crystal	symmetry	case	method	remark	result
perovskite BaZrO3 with 1 Ce for Zr in 8 formula units	-	stress-free, space group R-3, pseudocubic axes a ≤ b ≤ c	DFT (LDA)	the same calculation in PBEsol on the r2SCAN+rVV10 structure missed its lab check	aa component of the electronic dielectric tensor 5.02; high-frequency dielectric constant along b 5.02; ε∞ along c 5.02
hexafluoroacetylacetone (enol) adsorbed on GaN(0001), with OH on three in four of the top Ga atoms and H2O on the rest	-	coverage 0.95 per nm², reacted: split into C5HO2F6 (unbound) and H (on O), 1 O-H bond opened	HSE06-D3//r2SCAN+rVV10	not checked against measurements; the slab has an unscreened polarization field; the surface is metastable, as it has a lower form; other products may be lower	reaction energy for chemisorption from the gas, with reaction at the surface (negative = exothermic) -0.95 eV
perfect crystal of L12 Al3Sc	-	tensile test along the (111) normal at 0 K with fixed in-plane lattice parameters and no shear, slip prevented by using the smallest cell, tension taken as positive	DFT (r2SCAN)	-	normal stress under 30% tensile strain 15.0 GPa
an intermediate of the gas-phase ligand exchange Ti(CH3)Cl3 + AlH(CH3)2 → TiHCl3 + Al(CH3)3	-	singlet, with both the old and the new bonds	PBE0-D3(BJ)//ωB97X-D3(BJ)	not checked against measurements	298 K enthalpy referenced to the isolated reactants -57.9 kJ/mol
monoclinic (P21/c) ZrO2 with La on 3.12% of cation sites and H on 1.56% of anion sites	-	σ = 0, single SQS configuration, Zr31LaO63H	DFT (r2SCAN)	not checked against measurements	average ion-clamped dielectric constant ε∞ 4.86
alpha-Al2O3	R-3c	N on O's site next to interstitial Cu, charge +3, spin 3/2, about C1 symmetry, nucleus: Al with 5 O at 1.78 to 2.03 Å, 1 N at 1.99 Å and 1 Cu at 2.28 Å, 1.99 Å from the atom with the most spin	DD-PBE0 on HSE06 geometries	-	e²qQ/h of ²⁷Al -4.85 MHz; local spin population from Voronoi analysis -0.005 electrons
oxygen vacancy near the a-La2O3/a-HfO2 interface	-	a-HfO2 side, 2.3 Å from interface 1, site with 3 Hf nearest neighbors	HISS	one site in one model; shallow levels aren't counted; a lower structure may be missing	equilibrium trap charge state with EF at Ev of a-La2O3 2 e; stable charge state at the CBM of amorphous La2O3 0.00 e
OH-terminated amorphous SiO2 (4.1 OH nm⁻²)	-	band of the bend of CH bonded to two C and Ru (mixed with the C-C stretch of CH bonded to two C and Ru; the highest in wavenumber of 3 such; 2 modes per cell) at the reacting site before the step O-H* + O-Ru(EtCp)* → (O)2Ru* + EtCpH (earlier: Ru(EtCp)(dmpd) binds at O-H and loses dmpd as Hdmpd; dmpd = 2,4-dimethylpentadienyl), cell area 1.5 nm²	DFT (PBEsol)	such values missed their lab check in r2SCAN+rVV10; one small patch, and a learned potential made the glass	intensity-weighted centroid of the harmonic frequencies 1193 cm-1
wurtzite AlN	-	Zn_Al-Zr_Al pair, spin-1/2 center with charge -1, near-Cs symmetry	PBEsol on HSE06 geometries	-	total net spin on aluminum atoms 0.19 electrons; total net spin on nitrogen atoms 0.24 electrons; total net spin on zinc atoms 0.02 electrons; total net spin on zirconium atoms 0.55 electrons
reaction Ru(CH2CHCHCH2)(PhEt)* → Ru(PhEt)* + CH2CHCHCH2* on Ru(10-15) precovered with 5.9 NH per nm²	-	1.69 nm² cell, PhEt: ethylbenzene	harmonic transition-state theory on optB88-vdW//rev-vdW-DF2	the same calculation in rev-vdW-DF2 missed its lab check on clean surfaces' barriers; the layer rearranges into a higher form than its reference, and a lower one may exist; the search may have missed a lower arrangement of the layer; may be too fast, as any rise to the separated fragments isn't counted	200 °C forward rate constant, log10(k/s⁻¹) 8.1; 300 °C forward rate constant, log10(k/s⁻¹) 9.0; 400 °C forward rate constant, log10(k/s⁻¹) 9.6; log10 of the unblocked reaction probability per gas-surface encounter at 300 °C (no blocking by the layer) 0.0
product-side complex of the gas-phase silylation Ta(N(CH3)2)5 + SiH2Cl2 = Ta(N(CH3)2)4(SiHCl2) + HN(CH3)2	-	singlet spin state	PBE0-D3(BJ)//ωB97X-D3(BJ)	not checked against measurements	298 K enthalpy referenced to the isolated reactants -17.5 kJ/mol
HfZrO4	Pc, no. 7	C_O-Sc_Hf pair, polar orthorhombic phase, Hf and Zr in alternate (001) planes, charge +2, spin 1/2, on the O site with 1 Hf and 2 Zr at a mean 2.11 Å, about C1 symmetry, nucleus: C with 2 O at 1.36 to 1.41 Å, 1 Zr at 2.22 Å, 1 Sc at 2.26 Å and 1 Hf at 2.66 Å, part of the defect and with the most spin	r2SCAN on HSE06 geometries	in a test radical the isotropic part was over 25% off the all-electron value	A_iso(¹³C) 116 MHz; ¹³C anisotropic hyperfine parameter b (A∥ = a + 2b) 62.8 MHz
transition state for diffusion of H into the Ni-terminated δ-Ni2Si(100) surface	-	axes b < a < c, the most weakly bound atom of an adsorbed layer of 9.6 H atoms/nm² (5 per cell), with the others left on the surface, between its most stable site up to 2.15 Å deep and that 2.15 to 4.3 Å deep	rev-vdW-DF2	-	maximum displacement d_max of any host atom in response to all H in the supercell 0.29 angstrom; host-lattice strain energy per cell due to all H atoms 0.60 eV
HF-induced Zr–O bond scission in Zr(OSiH3)2(OH)-OSiH3 (a cluster representing zirconium silicate) in water	-	3 additional explicit water molecules, 1 M etchant, pathway in which the metal first binds the incoming group	LC-ωPBE-D3(BJ)/SMD//B3LYP-D4	this method missed its lab check; includes the metal's uptake of water; the metal may hold too few waters; forms with a further bridge, which can be much lower, were left out	Gibbs free energy of the reactant complex relative to the separated reactants at 25 °C -44.9 kJ/mol; Gibbs free energy of the first transition state (Zr-F bond formation) relative to the separated reactants at 25 °C 0.6 kJ/mol; Gibbs free energy of the first intermediate (bond intact, new non-water ligand on the metal) relative to the separated reactants at 25 °C -67.9 kJ/mol; ΔG‡ of TS2 (2 H transfers) measured from the separated reactants at 25 °C -38.3 kJ/mol; second-intermediate free energy referenced to the free reactants (bond not yet broken, entering group other than water bonded to the metal, 25 °C) -45.2 kJ/mol; free energy of the third transition state (Zr-O bond breaking) with respect to the isolated reactants at 25 °C -14.1 kJ/mol
h-BN	-	Si_B-V_B pair, at the measured lattice, charge -1, spin 1/2, about C1 symmetry, nucleus: N with 2 B at 1.40 Å, with the most spin	DD-PBE0 on HSE06 geometries	-	¹⁴N isotropic hyperfine coupling constant 105 MHz; nitrogen-14 anisotropic hyperfine parameter (A∥ − a)/2 31.0 MHz; ¹⁴N NQCC 2.41 MHz; local spin population from Voronoi analysis 0.632 electrons
aqueous cleavage of the Si-O bond of SiF-O at a corner of the cube Si8O12, whose other corners bear H (a cluster model of SiO2) by HF	-	associative pathway, 3 additional explicit waters, etchant concentration 1 mol/L	LC-ωPBE-D3(BJ)/SMD//B3LYP-D4	this method missed its lab check; the change with temperature is unreliable	log10 of the reaction rate per bond in 1/s from the Eyring equation at 80 °C with 1 M etchant 1.5
the gas-phase dissociative electron attachment e⁻ + YPhCl2 → YCl2⁻ + Ph	-	-	CCSD(T)//ωB97X-D3(BJ)	not checked against measurements	Eth (thermochemical, 0 K) 1.88 eV
β-Si3N4(0001) with 6.0 NH2 and 6.0 NH per nm²	-	reaction N-H* + AlMe2Cl → N-AlMe2* + HCl (first ligand exchange), 1.50 nm² cell	transition-state theory on r2SCAN+rVV10	this method missed its lab check on barriers; the products lie above the transition state; the saddle may be that of another motion	log10 of the pseudo-first-order rate constant (s⁻¹) for reaction of a free site with the gas at 1 Torr and 400 °C 0.3; base-10 logarithm of the forward reaction rate constant (s⁻¹) from the adsorbed complex at 100 °C -9.6; base-10 logarithm of the forward reaction rate constant (s⁻¹) from the adsorbed complex at 200 °C -4.7; base-10 logarithm of the forward reaction rate constant (s⁻¹) from the adsorbed complex at 300 °C -1.5; base-10 logarithm of the forward reaction rate constant (s⁻¹) from the adsorbed complex at 400 °C 0.7
reaction MoCp(CO)2(NO)* → Mo(CO)2(NO)* + (Cp)* on Mo(111)	-	-	harmonic transition-state theory on rev-vdW-DF2	this method missed its lab check on barriers; an adsorbate's ring lies on the surface, and has nearly left its metal; it probably has a faster way to split	200 °C forward rate constant, log10(k/s⁻¹) 6.4; 300 °C forward rate constant, log10(k/s⁻¹) 7.7; 400 °C forward rate constant, log10(k/s⁻¹) 8.6
silicon-doped 2H-WS2 (P63/mmc) at a doping level of 7.7×10²⁰ atoms/cm³ (2.08% S-site substitution)	-	bulk layered structure, periodically repeated neutral impurities, r2SCAN+rVV10 lattice of the pure host, spin-orbit coupling not included	HSE06 on r2SCAN+rVV10 geometries	not checked against measurements	calculated host Eg without dopants 1.576 eV; calculated energy gap between the highest occupied and lowest unoccupied bands of the doped cell on the k-point mesh 0.613 eV
oxidative attack of aqueous H2O2, together with NH3, on the Ge–Si bond of the SiGe model cluster GeH3-SiH3	-	extra explicit H2O: 3, etchant: 1 M and preassociated, oxidation: multistep	PBE0-D3(BJ)/SMD//B3LYP-D4	this method missed its lab check; the change with temperature is unreliable; ωB97M-V's barriers for Ge and SiGe are far above those from measured etch rates	base-10 logarithm of the per-bond Eyring rate in s⁻¹ at 80 °C and a pre-associated etchant concentration of 1 mol L⁻¹ 0.6
amorphous In-Zn oxide (In:Zn = 1:5)	-	O atom (bonded to 1 In and 4 Zn; 3.24 Å from the defect) at interstitial H (charge +1; as a hydroxyl; nearest metals Zn at 2.3 Å, Zn at 2.4 Å, In at 2.5 Å, In at 2.7 Å and Zn at 2.9 Å)	DFT (r2SCAN)	such values missed their lab check; a learned potential made the glass; the sign means little, as η is near 1	¹⁷O quadrupole coupling C_Q (eQV_zz/h) -2.81 MHz; quadrupolar asymmetry 0.95
amorphous indium-zinc oxide (1:2 In:Zn)	-	Zn atom (bonded to 4 O; 3.80 Å from the defect) (the higher in coupling of 2 such) at an O vacancy holding one H (charge +1; as H on metal; the missing O was bonded to 2 In and 2 Zn; nearest metals Zn at 1.9 Å, In at 2.0 Å, Zn at 2.3 Å, In at 2.4 Å and Zn at 3.3 Å)	HSE06 on r2SCAN geometries	such values missed their lab check; a learned potential made the glass	electric quadrupole interaction constant C_Q(⁶⁷Zn) 29.8 MHz
otherwise H-covered Si(110)	-	band of the antisymmetric deformation of CH3 bonded to Si (2 modes per cell) at the reacting site after the step SiH3CH3(g) → SiH3* + CH3* (at two bonded surface atoms (bare Si and bare Si)), 1.3 nm² cell	r2SCAN+rVV10	the product may have lower forms	ω_harm (lowest mode of the band) 1431 cm-1; harmonic frequency ω of the band's highest-frequency mode 1436 cm-1
cubic CaF2	-	Na_Ca-Y_Ca pair, most stable configuration of each charge state	DD-r2SCAN	not checked against measurements	lowest principal value of the force dipole tensor at defect charge q = 0 (positive when it dilates the crystal) 0.1 eV; median of the three elastic dipole tensor eigenvalues for the defect with charge 0 (positive when the crystal tends to expand) 0.1 eV; maximum eigenvalue of the elastic dipole tensor Pij for q = 0 (positive = expansive) 0.5 eV
H diffusion along the coincidence interface of Rh(111) with N-terminated wurtzite AlN(000-1)	-	4:3 supercell match, relative rotation 30°, with the strain (-0.1% and -0.1%) applied to AlN	DFT (r2SCAN)	this method missed its lab check; an idealized interface	diffusion activation energy along [-101], including any defect formation 0.32 eV; diffusion activation energy along [1-21], including any defect formation 0.32 eV; activation energy in the easiest direction minus the bulk value -0.06 eV; activation energy of the triple product sδD_gb minus that of bulk diffusion (easiest direction) -0.15 eV
reaction Ir(C2H4)2(acac)* → Ir(CH3C(O)CC(CH3)O)(C2H4)2* + H* on Ir(111) precovered with 2.5 acac per nm²	-	1.61 nm² cell, acac: acetylacetonate	r2SCAN+rVV10//rev-vdW-DF2	the same calculation in rev-vdW-DF2 missed its lab check on clean surfaces' barriers; the barrier may be far too high, as the path may not begin at the reactant's lowest pose; any barrier to entering the layer is left out	ETS relative to the gas-phase reactant -0.39 eV
the reaction Ru(dmbd)(CO)3* → Ru(CH3C(CH2)C(CH2)CH2)(CO)3* + H* on Al-terminated RuAl(100) precovered with 6.2 CH3 per nm²	-	1.61 nm² cell, dmbd: 2,3-dimethylbutadiene	rev-vdW-DF2	this method missed its lab check on clean surfaces' barriers; the barrier may be too high, as the path starts above the reactants' lowest state; it binds differently on the clean surface	ΔEa,app (covered − clean), with gas-phase reference states 1.92 eV
first transition state in the aqueous cleavage of the Si-F bond of Si(OH)3-F by OH⁻	-	4 further explicit waters, etchant at 1 mol/L, associative path; at this point: Si-O forms and 2 H transfers	B3LYP-D4/C-PCM	-	silicon–fluorine separation along the bond to the leaving group 1.672 angstrom; imaginary frequency magnitude 135 cm-1; forming Si–O bond distance 2.110 angstrom; attack angle relative to the bond to the leaving group 177 °
extra Ni atom in amorphous fluorosilicate glass (SiOF) with 7% F	-	charge +1 e, most stable site in each amorphous cell, cell-averaged	DFT (r2SCAN)	this method missed its lab check; the glass is a bond-switching model	nearest-neighbor distance of Ni 1.99 angstrom
the reaction CH3NHCH2* → CH3NHCH* + H* on Co/Si-terminated CoSi2(110)	-	-	harmonic transition-state theory on optB88-vdW//rev-vdW-DF2	the same calculation in rev-vdW-DF2 missed its lab check on barriers; the barrier may be too low, as DFT didn't follow the whole path	200 °C forward rate constant, log10(k/s⁻¹) 1.3; 300 °C forward rate constant, log10(k/s⁻¹) 3.4; 400 °C forward rate constant, log10(k/s⁻¹) 4.9; log10 of the reverse rate coefficient in s⁻¹ per surface site at 300 °C, for unit coverages of the reacting species 6.0
V_N + O near the Si3N4/Si(001) interface	-	0.3 Å into the a-Si3N4 from interface 1	DFT (r2SCAN)	one site in one model; the defect moves or rebonds away from this site; includes a wider rearrangement of the stack; its depth differs with its charge; not checked against measurements	O detachment energy to a free atom (electron chemical potential at Si midgap, positive if bound) 10.10 eV; dissociation energy to release a free O atom with the Fermi level at the CBM of Si (positive if bound) 9.35 eV